Computed values

An Al vacancy at the perfect screw dislocation in the basal plane of aluminum nitride (AlN) (P6$_3$mc) (Burgers vector 1/3⟨11-20⟩, line along ⟨11-20⟩, core structure: shuffle set, in the middle of a six-membered ring, one defect per 12.4 Å of line) was studied in dielectric-dependent r2SCAN hybrid on r2SCAN geometries (remark: the same calculation in r2SCAN missed its lab check in Si; the core shifts or is rebuilt, so it depends on the defects' spacing), where its binding energy to the dislocation (positive if they attract, Fermi level at mid-gap, charge -1 at the core and -3 in the bulk) equals 3.08 eV.
Within RPBE, diffusion of the Si self-interstitial along the (112)[1-10] symmetric tilt grain boundary in C11b MoSi2 (remark: not checked against measurements) is found to have a migration barrier in the easiest direction minus the bulk's, plus the segregation energy of -3.14 eV.
Within r²SCAN, a freestanding 1.06 nm (110) film of OsAl (Pm-3m) (5 atomic layers) (remark: this method missed its lab check on elements' work functions) is found to have a work function of 4.91 eV.
An O atom (neighbours Ga at 1.83 Å (which has 4 O), Ga at 1.90 Å (5 O), Zn at 2.02 Å (3 O); 3.66 Å from the defect) at an O vacancy holding one H (charge -1; as H on metal; the missing O was bonded to 1 In, 1 Ga and 1 Zn; nearest metals Ga at 1.8 Å, Zn at 2.1 Å, In at 2.6 Å, Zn at 3.0 Å and Ga at 3.2 Å) in non-crystalline In–Ga–Zn oxide with [In]:[Ga]:[Zn] = 1:2:1 was studied in LAK ΔSCF on r2SCAN geometries (remark: not checked against measurements; a learned potential made the glass; it may ionize in a larger cell; metals trap two of the electrons, and in HSE06 such forms are almost never as stable as charge +1; without the cell's charged background, about 0.2 eV higher per unit of positive charge), where its core-level O 1s binding-energy shift (relative to its element's mean in the defect-free film) equals -0.99 eV.
Within PBEsol ΔSCF on r2SCAN+rVV10 geometries, a surface O atom (bonded to H and Hf, and to Al of the adsorbate; 0.1 Å above the adsorbate-free surface's top heavy atom) beside the adsorbed product of the step O-AlMeCl* + H2O → O-AlCl(OH)* + CH4 (earlier: AlMe2Cl monomer binds at O-H and loses Me as CH4) on hydroxylated monoclinic HfO$_2$(-111) surface (2.3 terminal OH/nm², 2.3 bridging OH/nm²) (coverage 0.76 per nm²) (remark: its lab check passed, but had no case like this; the product may have lower forms) is found to have a core-level O 1s binding energy (from the vacuum level of the adsorbate-free surface, calibrated to one measured line) of 537.67 eV and a core-level O 1s binding-energy shift (relative to the substrate's own line) of 2.32 eV.
Within G0W0@ωB97X-D3(BJ)//ωB97X-D3(BJ), gaseous Te(iPr)2 (name: diisopropyltellurium) (remark: not checked against measurements) is found to have a binding energy of occupied level 14 (counted from the highest, with levels of like energy grouped) of 22.4 eV and a binding energy of occupied level 15 (counted from the highest, with levels of like energy grouped) of 25.0 eV.
Within optB88-vdW//rev-vdW-DF2, Al-terminated NiAl(100) with an adsorbed I atom (remark: the same calculation in rev-vdW-DF2 missed its lab check on binding energies) is found to have a harmonic free energy of adsorption at 10 Pa (200 °C) of -2.36 eV, a harmonic free energy of adsorption at 10 Pa (300 °C) of -2.16 eV and a harmonic free energy of adsorption at 10 Pa (400 °C) of -1.96 eV.
An O atom (neighbours Ga at 1.81 Å (which has 4 O), Ga at 1.83 Å (4 O), Ga at 1.90 Å (3 O); 3.01 Å from the defect) at an O vacancy with one H 2.6 Å away (charge -1; as H on metal; the missing O was bonded to 4 Ga; the metals nearest to the vacant site are Ga at 1.5 Å, Ga at 1.8 Å, Ga at 2.3 Å, Ga at 2.3 Å and Ga at 3.3 Å) in amorphous Ga$_2$O$_3$ (a-Ga$_2$O$_3$) was studied in r²SCAN (remark: such values missed their lab check; a learned potential made the glass; metals trap two of the electrons), where its quadrupole coupling C_Q of ¹⁷O equals 5.73 MHz and its field-gradient asymmetry η equals 0.19.
Within transition-state theory with Eckart tunneling on PW6B95-D3(BJ)//ωB97X-D3(BJ), the gas-phase reaction MoF$_5$ + N$_2$H$_4$ → Mo(NH$_2$NH)F$_4$ + HF (remark: the same calculation in ωB97M-V missed its lab check on rates; overstated, as the saddle lies below the reactants) is found to have a log10 of the rate constant in cm³ molecule⁻¹ s⁻¹ (100 °C, high-pressure limit) of -10.0, a log10 of the rate constant in cm³ molecule⁻¹ s⁻¹ (200 °C, high-pressure limit) of -11.0, a log10 of the rate constant in cm³ molecule⁻¹ s⁻¹ (300 °C, high-pressure limit) of -11.7 and a log10 of the rate constant in cm³ molecule⁻¹ s⁻¹ (400 °C, high-pressure limit) of -12.1.
The removal of one surface atom as SiI(g) on I-exchanged Si(110):H (one H per top Si atom) with 2.4 H per nm² converted to I (1.25 nm² cell) was studied in rev-vdW-DF2//r2SCAN+rVV10 (remark: not checked against measurements; an upper bound), where its removal energy (at the easiest site found, with any ligands taken from the surface) equals 5.25 eV.
transition state 1 in the aqueous-phase Si–Ge scission of the SiGe model cluster Si(OH)$_2$F-GeH$_3$ by HF (3 further explicit waters, etchant at 1 mol/L, associative path; at this point: Si-F forms and 2 H transfers) was studied in ωB97M-V/SMD//B3LYP-D4, where its Si-Ge Wiberg bond order (bond to the leaving group) equals 0.89, its intrinsic atomic orbital charge on the central Si equals 1.62 e, its intrinsic atomic orbital charge on the leaving Ge equals 0.14 e and its Si-F Wiberg bond order (forming bond) equals 0.17.
Within harmonic transition-state theory on RPBE//rev-vdW-DF2, the elementary reaction Ti(CH$_3$)Cl$_3$* → Ti(CH$_2$)Cl$_3$* + H* on the Si-terminated (111) surface of C54-phase TiSi$_2$ at a preadsorbed Cl coverage of 10.3 nm⁻² (1.36 nm² cell) (remark: the layer has a lower arrangement that the search missed; the surface itself rearranges; counts from the reactant's rearranged layer; the top may be too high, as its layer is in a higher form than the reactant's; may include a further rebuilding of the surface; may be too fast, as any rise to the separated fragments isn't counted) is found to have a log10 of the reaction probability per collision from the gas (300 °C, if the layer doesn't block it) of -29.2.